First-principles data

We ran DD-RSH-CAM on the point defect Ge_Ga in Al3GaP4 in #215 (ordered phase of the alloy) and found that its distance from the Ge atom to its nearest neighbour, P (charge +1) is 2.35 Å and its displacement of the Ge atom from the lattice site (charge +1) is 0.01 Å.
When a Zn atom (bonded to 4 O at 1.94 to 2.03 Å) (the higher in coupling of 2 such) in amorphous Ga-Zn oxide (Ga:Zn = 1:5) (defect-free, quenched sample 7) is calculated with r²SCAN (remark: such values missed their lab check; a learned potential made the glass), the quadrupole coupling C_Q of ⁶⁷Zn is 22.4 MHz and the field-gradient asymmetry η is 0.35.
We ran ωB97M-V//ωB97X-D3(BJ) on the gas-phase oxidative addition Pt(CH3)2(cod) + HF → PtH(CH3)2(cod)F (cod: 1,5-cyclooctadiene) (remark: this method missed its lab check on transition metals' reaction enthalpies; the path may end in a higher isomer of the product) and found that its reaction enthalpy at 298 K is 45.6 kJ/mol, its Gibbs energy of reaction at 100 °C and 1 bar is 97.4 kJ/mol, its Gibbs energy of reaction at 200 °C and 1 bar is 111.4 kJ/mol, its Gibbs energy of reaction at 300 °C and 1 bar is 125.5 kJ/mol and its Gibbs energy of reaction at 400 °C and 1 bar is 139.5 kJ/mol.
We ran HSE06 on the H-decorated V_O near the interface between Al2O3 and GaN(0001) (a-Al2O3/GaN(0001) Ga-face, interface 1, 1.1 Å into the a-Al2O3) (remark: one site in one model; includes a wider rearrangement of the stack; a lower structure may be missing; the passivant doesn't stay bonded at the defect; not checked against measurements) and found that its binding energy (positive if bound) relative to interstitial H 5.1 Å into the amorphous Al2O3 (Fermi level at the VBM of GaN) is -1.39 eV.